| Formula | Symmetry | Case | Theory | Remark | Result |
|---|---|---|---|---|---|
| SnPb2MgS4 | No. 10 | - | hybrid DFT (HSE06) | - | calculated band gap 0.2 eV |
| CrRbS2 | No. 160 | +1% (10-10) biaxial strain | MS-PBEl | - | net moment 0.8 μB/atom |
| ScAlTa2O8 | P2/m | - | DFT (PBEsol) | doubtful | mean electron mass 0.90 m_e |
| LaYTe2F2 | P2/m | - | DFT (PBEsol) | - | mean electron mass 0.38 m_e |
| AuNaSe | No. 216 | - | PET-OMAD-S+D3(BJ) (machine-learned potential) | - | bulk modulus 58 GPa |
| Zn4Ca2SiGe3 | No. 38 | - | PET-MAD-S 1.6 (machine-learned potential) | - | volume 19 Å³/atom |
| CaIr2SiPb | No. 107 | at the lattice parameters of CaIr2SiGe | DFT (PBEsol) | - | lowest optical phonon at the zone centre (negative if imaginary) 96.35 cm⁻¹ |
| CdCsP | No. 129 | - | PET-OMat-S+D3(BJ) (machine-learned potential) | - | lowest optical phonon at the zone centre (negative if imaginary) 60.73 cm⁻¹; mean lattice thermal conductivity at 300 K 2.128 W/(m K); lattice thermal conductivity across the c axis at 300 K 2.716 W/(m K); lattice thermal conductivity along the c axis at 300 K 0.952 W/(m K); mean lattice thermal conductivity at 300 K with a single isotope of each element 2.149 W/(m K) |
| CuTaTi | No. 129 | - | SevenNet-l3i5 (machine-learned potential) | without LO-TO splitting | top optical phonon 252 cm-1 |
| BaMgS2 | Pnma | - | DFT (r2SCAN) | - | mean lattice thermal conductivity at 300 K 2.639 W/(m K); mean lattice thermal conductivity at 300 K with a single isotope of each element 2.674 W/(m K) |
| Na3AuI2 | I4/mmm | - | hybrid DFT (HSE06) | - | calculated smallest direct gap 3.416 eV; hole mass (harmonic mean over directions) 1.128 m_e; shear modulus (Hill average) 8.55 GPa; Young's modulus (Hill average) 21.74 GPa; elastic constant C11 27.14 GPa; elastic constant C12 13.82 GPa |
| CuTi5 | No. 65 | - | hybrid DFT (HSE06) | - | volume 16 Å³/atom |
| CuKS | No. 63 | - | DFT (PBEsol) | - | volume 21 Å³/atom |
| Be2SeTe | P-4m2 | - | DFT (PBEsol) | - | mean electronic relative permittivity 6.913; long-wavelength refractive index (mean over directions) 2.629; birefringence (extraordinary less ordinary index) 0.002 |
| Ir2LaB2N | No. 139 | - | DFT (PBEsol) | - | lowest optical phonon at the zone centre (negative if imaginary) 105.7 cm⁻¹; resistivity from phonons at 300 K (in the basal plane) 17.20 μΩ cm; resistivity from phonons at 300 K (along c) 16.16 μΩ cm; electron-phonon coupling constant λ 0.268; electrons' mean free path at 300 K 14.98 nm |
| Mg3CuNi2In3 | P-62m | - | r2SCAN+rVV10 | - | energy of formation -0.1 eV/atom |
| BAl2N3 | No. 44 | - | r2SCAN+D3(BJ)-ATM | - | highest zone-centre vibration of the computed cell 884.2 cm⁻¹ |
| BiSnIn2Pd | No. 156 | - | optB88-vdW | - | density of states within about 0.2 eV of the Fermi level 0.492 states/eV per atom |
| Ca4TeO3 | No. 221 | - | SOGGA | - | energy of formation -2.0 eV/atom |
| Al3InSc2N6 | No. 164 | +0.8% (0001) biaxial strain | SCAN0 | - | calculated smallest direct gap 4.339 eV; energy relative to the unstrained cell 2.222 meV/atom; mean in-plane stress, positive in tension 4.803 GPa |
| Ag2MgSiTe4 | No. 121 | -3% (100) biaxial strain, out-of-plane dimension fixed | DFT (PBEsol) | - | energy relative to the unstrained cell 17.85 meV/atom; mean in-plane stress, positive in tension -3.335 GPa |
| CaMgTe2 | No. 123 | - | PBEsol+D3(BJ) | - | calculated smallest direct gap 0.855 eV |
| YFeAl2 | Cmcm | - | DFT (PBEsol) | without LO-TO splitting | top optical phonon 338 cm-1 |
| HgCd2AsI3 | No. 6 | - | DFT (PBEsol) | - | elastic Debye temperature 104.9 K |
| Cd2GaAl2 | P2/m | - | PET-OMat-S (machine-learned potential) | - | energy of formation 0.1 eV/atom |
| YNaK2I6 | No. 146 | - | DFT (PBEsol) | without LO-TO splitting | top optical phonon 161 cm-1 |
| SnAg2SrSi | No. 107 | - | PET-OMAD-S (machine-learned potential) | - | lowest optical phonon at the zone centre (negative if imaginary) 46.63 cm⁻¹ |
| Zr3Mg | No. 59 | - | DFT (r2SCAN) | doubtful | electron-phonon coupling constant λ 0.478; electrons' mean free path at 300 K 2.445 nm |
| Nb2WSi6 | C222 | on the lattice of V2WSi6 | rev-vdW-DF2 | - | density of states within about 0.2 eV of the Fermi level 0.299 states/eV per atom |
| CrC | Fm-3m | +1.6% biaxial strain in the (110) plane | SOGGA | - | lowest optical phonon at the zone centre (negative if imaginary) 457.5 cm⁻¹ |
| Zn6S5Te | Cm | - | PET-OMat-S (machine-learned potential) | - | bulk modulus 62 GPa |
| NiFe3Hf8 | No. 89 | - | DFT (r2SCAN) | without LO-TO splitting | top optical phonon 288 cm-1 |